DFT results

[r2SCAN] CsSbClF₃(100) surface (space group I4̄2m, No. 121), terminated by 2 F over Sb₂Cl, a half-occupied layer of F, a half-occupied layer of F and Cs₄Cl₂: surface energy σ = 0.23 J/m2
[r2SCAN] Ba₅Mg₂(021) surface (space group Ibam, No. 72), terminated by Ba over Ba and BaMg₂: surface energy σ = 0.34 J/m2
[r2SCAN] Re₂N(0001) surface (space group P6₃/mmc, No. 194), terminated by a half-occupied layer of N over Re: surface energy σ = 1.18 J/m2
[r2SCAN+U] 2H-cuprous chromite(101̄1) surface, terminated by a half-occupied layer of Cr over O: surface energy σ = 1.56 J/m2
[r2SCAN] MnNb₃Se₆(0001) surface (space group P6₃22, No. 182), terminated by a half-occupied layer of Mn over 3 Se: surface energy σ = 0.50 J/m2
[r2SCAN] CoGe2 (space group Cmce), (110) surface, ending in Ge over Co: surface energy σ = 1.34 J/m2
[r2SCAN+rVV10] SiS2-type beryllium bromide(110) surface, terminated by Br over Br and 2 Be: surface energy σ = 0.10 J/m2
[r2SCAN+rVV10] Ba₂MnScS₅(010) surface (space group Cmc2₁, No. 36), terminated by S over S and Mn: surface energy σ = 0.62 J/m2
[r2SCAN] Y₂Ru₂Si₂C(001) surface (space group C2/m, No. 12), terminated by a half-occupied layer of C over Y: surface energy σ = 2.09 J/m2
[r2SCAN+rVV10] SrSbAs (space group P21/m), (10-2) surface, ending in Sb over Sr: surface energy σ = 0.59 J/m2
[r2SCAN+U] BCAO(011̄2) surface (space group R3̄, No. 148), terminated by O over Co: surface energy σ = 0.68 J/m2
[r2SCAN+rVV10] In2AlSb3 (space group I-4m2), (100) surface, ending in In2AlSb3 over In2AlSb3: surface energy σ = 0.61 J/m2
[r2SCAN] MoRu3 (space group Pmmn), (010) surface, ending in half a plane of Ru over MoRu: surface energy σ = 3.23 J/m2
[r2SCAN] cubic SrNbO₃(110) surface, terminated by a half-occupied layer of O over SrNbO: surface energy σ = 1.49 J/m2
[r2SCAN] Zr₂InN(101̄4) surface (space group R3̄m, No. 166), terminated by Zr over InN: surface energy σ = 1.26 J/m2
[r2SCAN+rVV10] LuNb₆Cl₁₈(011̄2) surface (space group R3̄, No. 148), terminated by 2 Cl over Cl: surface energy σ = 0.27 J/m2